## Cs2O2Pd in #12
a learned potential, on a structure that the potential relaxed and DFT didn't results
volume of the MLFF-optimized structure without DFT optimization: 20.63 Å^3/atom
formation energy from a machine-learning potential on its own relaxed structure without DFT relaxation: -1.066 eV per atom
MLP-predicted formation energy with respect to competing phases for a structure relaxed by the MLP only, without DFT: 40 meV atom⁻¹

## Cu3MgS4 in R3m
a learned potential, on a structure that the potential relaxed and DFT didn't results
volume of the MLFF-optimized structure without DFT optimization: 17.00 Å^3/atom
formation energy from a machine-learning potential on its own relaxed structure without DFT relaxation: -0.546 eV per atom
MLP-predicted formation energy with respect to competing phases for a structure relaxed by the MLP only, without DFT: 79 meV atom⁻¹

## F8Fe3Li in #162
a learned potential, on a structure that the potential relaxed and DFT didn't results
volume of the MLFF-optimized structure without DFT optimization: 11.39 Å^3/atom
formation energy from a machine-learning potential on its own relaxed structure without DFT relaxation: -2.602 eV per atom
MLP-predicted formation energy with respect to competing phases for a structure relaxed by the MLP only, without DFT: 65 meV atom⁻¹

## Li8O9Sb2 in #2
a learned potential, on a structure that the potential relaxed and DFT didn't results
volume of the MLFF-optimized structure without DFT optimization: 9.45 Å^3/atom
formation energy from a machine-learning potential on its own relaxed structure without DFT relaxation: -2.132 eV per atom
MLP-predicted formation energy with respect to competing phases for a structure relaxed by the MLP only, without DFT: 2 meV atom⁻¹

## Na2Zn2Ni3O9 in C2/m
a learned potential, on a structure that the potential relaxed and DFT didn't results
volume of the MLFF-optimized structure without DFT optimization: 10.47 Å^3/atom
formation energy from a machine-learning potential on its own relaxed structure without DFT relaxation: -1.247 eV per atom
MLP-predicted formation energy with respect to competing phases for a structure relaxed by the MLP only, without DFT: 94 meV atom⁻¹

## CoLiO4Sb in #12
a learned potential, on a structure that the potential relaxed and DFT didn't results
volume of the MLFF-optimized structure without DFT optimization: 11.70 Å^3/atom
formation energy from a machine-learning potential on its own relaxed structure without DFT relaxation: -1.681 eV per atom
MLP-predicted formation energy with respect to competing phases for a structure relaxed by the MLP only, without DFT: 88 meV atom⁻¹

## Ga3Ti4 in #191
a learned potential, on a structure that the potential relaxed and DFT didn't results
volume of the MLFF-optimized structure without DFT optimization: 15.76 Å^3/atom
formation energy from a machine-learning potential on its own relaxed structure without DFT relaxation: -0.422 eV per atom
MLP-predicted formation energy with respect to competing phases for a structure relaxed by the MLP only, without DFT: 36 meV atom⁻¹

## BSi2Zr6 in #189
a learned potential, on a structure that the potential relaxed and DFT didn't results
volume of the MLFF-optimized structure without DFT optimization: 18.44 Å^3/atom
formation energy from a machine-learning potential on its own relaxed structure without DFT relaxation: -0.650 eV per atom
MLP-predicted formation energy with respect to competing phases for a structure relaxed by the MLP only, without DFT: 68 meV atom⁻¹

## HfSTm in #129
a learned potential, on a structure that the potential relaxed and DFT didn't results
volume of the MLFF-optimized structure without DFT optimization: 21.28 Å^3/atom
formation energy from a machine-learning potential on its own relaxed structure without DFT relaxation: -1.384 eV per atom
MLP-predicted formation energy with respect to competing phases for a structure relaxed by the MLP only, without DFT: 111 meV atom⁻¹

## CoGeNaO4 in #174
a learned potential, on a structure that the potential relaxed and DFT didn't results
volume of the MLFF-optimized structure without DFT optimization: 9.20 Å^3/atom
formation energy from a machine-learning potential on its own relaxed structure without DFT relaxation: -1.762 eV per atom
MLP-predicted formation energy with respect to competing phases for a structure relaxed by the MLP only, without DFT: 43 meV atom⁻¹

## YVCo4Sn2 in I41/amd
a learned potential, on a structure that the potential relaxed and DFT didn't results
volume of the MLFF-optimized structure without DFT optimization: 14.89 Å^3/atom
formation energy from a machine-learning potential on its own relaxed structure without DFT relaxation: -0.242 eV per atom
MLP-predicted formation energy with respect to competing phases for a structure relaxed by the MLP only, without DFT: 92 meV atom⁻¹

## BLi9N4 in #10
a learned potential, on a structure that the potential relaxed and DFT didn't results
volume of the MLFF-optimized structure without DFT optimization: 9.64 Å^3/atom
formation energy from a machine-learning potential on its own relaxed structure without DFT relaxation: -0.620 eV per atom
MLP-predicted formation energy with respect to competing phases for a structure relaxed by the MLP only, without DFT: 35 meV atom⁻¹